DD-PBE0 on HSE06 geometries gives a pair made of a Ga substitutional on Si and interstitial H in 4H-SiC (4H polytype, charge -1, spin 1/2, on the quasi-cubic site of Si, about Cs symmetry, nucleus: Si with 4 C at 1.85 to 1.90 Å, 3.9 Å from the atom with the most spin, mean of 2 alike) (remark: this charge is never the stable one; the isotropic part lacks core polarization) a ²⁹Si isotropic hyperfine coupling constant of -32.5 MHz and a ²⁹Si anisotropic hyperfine parameter b (with A∥ = a + 2b) of -4.02 MHz.